PBE0-D3(BJ)//ωB97X-D3(BJ) gives the Cl-loss channel forming SnO⁻ in DEA to gaseous SnOCl (remark: not checked against measurements) a thermodynamic energy threshold E_thr at 0 K of 1.37 eV.
HSE predicts that Al replacing Ga near the interface of an amorphous Al₂O₃ layer on amorphous InGaZnO₄ (0.4 Å into the amorphous InGaZnO4 from interface 1) (remark: one site in one model; shallow levels aren't counted) has a charge state stable throughout the band gap of amorphous InGaZnO₄ of 0.00 e.